## clean (100) surface of silicon with p(2×2) ordering of buckled dimers, N atom (bonded to 2 C and Zr; one of 2 alike) of intact adsorbed Zr(NEtMe)4, adsorbate coverage of 0.42 per nm²
HSE06 ΔSCF on r²SCAN+rVV10 geometries results
remark: its lab check passed, but had no case like this; partly dissociated, with a bond stretched by over 18%
core-level N 1s binding energy (from the vacuum level of the adsorbate-free surface, calibrated to one measured line): 402.86 eV

## WSi2 in I4/mmm, interstitial Ir
PBEsol on r²SCAN geometries results
remark: not checked against measurements; may not be converged with the cell's size
solution energy (against bulk Ir): 4.51 eV

## pristine fcc Cu, strained in tension perpendicular to (117) at 0 K, lateral lattice vectors frozen, shear not allowed, minimal cell and hence no slip, tensile stress > 0
PBEsol results
normal stress (at 18% strain): 22.7 GPa
normal stress (at 21% strain): 24.3 GPa
normal stress (at 24% strain): 25.4 GPa
normal stress (at 27% strain): 26.0 GPa
normal stress (at 30% strain): 26.3 GPa
normal stress (at 33% strain): 26.4 GPa

## IrO2 in P42/mnm, #136, interstitial He (He(i)) diffusion
PBEsol on rescaled r²SCAN geometries results
remark: not checked against measurements
migration barrier for diffusion along [001] (without zero-point energy): 0.06 eV
migration barrier for diffusion along [001] (with zero-point energy from r2SCAN): 0.06 eV

## amorphous In-Ga-O with In:Ga = 3:1, In atom (bonded to 5 O at 2.06 to 2.20 Å), pristine structure from quench run 7
HSE06 on r²SCAN geometries results
remark: such values missed their lab check, which had only other elements; a learned potential made the glass
quadrupole coupling C_Q of ¹¹⁵In: -170 MHz

## TaCl5 on unpassivated, bare Ni(111), molecular adsorption, coverage 1.20 nm⁻²
vdW-DF2 results
remark: the same calculation in r2SCAN+rVV10 missed its lab check
adsorption energy (negative if bound): -1.11 eV

## sixfold-coordinated site on the α-AlF3 (01-12) surface, ligand transfer F* + Al(C2H5)3 → C2H5* + AlF(C2H5)2, which hands C2H5 to a top Al atom (originally bonded to 6 F), 1.92 nm^2 surface supercell
rev-vdW-DF2//r²SCAN+rVV10 results
remark: not checked against measurements; the product has a lower form
reaction energy (from the separated reactants to the separated products): 0.84 eV
desorption energy of the gaseous product: 2.03 eV

## RhCl(CO)* → RhCl* + CO* over RhAl(110) terminated by Al and Rh, Cl precoverage 4.0 nm⁻², cell cross-section 1.01 nm^2
rev-vdW-DF2 results
remark: the barrier may be too high, as the path starts above the reactants' lowest state
Rh-C distance in the transition state (breaking bond): 2.41 Å
magnitude of the transition state's imaginary frequency (rigid slab): 166 cm-1
net Bader charge on the adsorbate in the transition state: -1.38 e
zero-point correction to the forward barrier: -0.03 eV

## Zn_Si near the a-SiO2/a-InGaZnO4 interface, interface 2, depth 0.5 Å into a-SiO2, 4 oxygen neighbors
HSE06 results
remark: one site in one model; includes a wider rearrangement of the stack; involves a charge at which the stack's own anions bond to each other; not converged with the cell's size; this method missed its lab check
transition level above valence band of amorphous InGaZnO4 (0/-1): 1.11 eV
transition level below conduction band of amorphous InGaZnO4 (0/-1): 1.52 eV
transition level above valence band of amorphous SiO2 (0/-1): 2.23 eV
transition level below conduction band of amorphous SiO2 (0/-1): 5.24 eV

## Hf in place of one Ti atom 0.2 Å below the TiN(100) surface
r²SCAN+rVV10 on rescaled rev-vdW-DF2 geometries results
remark: the same calculation in rev-vdW-DF2 missed its lab check on pure metals
substitution energy (Hf taken from solid Hf, Ti returned to solid Ti): -0.26 eV
segregation energy (from the like site 4.2 Å deep, negative if this site is favored): -0.47 eV

## Mo3Si in Pm-3n, #223, Cr3Si prototype, [110] tensile loading, all other stresses zero
PBEsol results
true tensile stress (at 1% tensile strain): 3.20 GPa
true tensile stress (at 2.5% tensile strain): 7.66 GPa
true tensile stress (at 5% tensile strain): 14.3 GPa
true tensile stress (at 7.5% tensile strain): 19.9 GPa
true tensile stress (at 10% tensile strain): 24.2 GPa
true tensile stress (at 12.5% tensile strain): 27.2 GPa

## hydroxylated (-111) surface of monoclinic HfO2 with 2.3 terminal OH/nm² and 2.3 bridging OH/nm², band of the scissor of CH2 bonded to C and Si (one mode per cell) at the reacting site after the step O-H* + Si(nPr)Cl3 → O-Si(nPr)Cl2* + HCl, supercell cross-section 1.3 nm²
rev-vdW-DF2 results
remark: not checked against measurements; the product may have lower forms
infrared intensity (per cell, field normal to the surface): 1.3 km/mol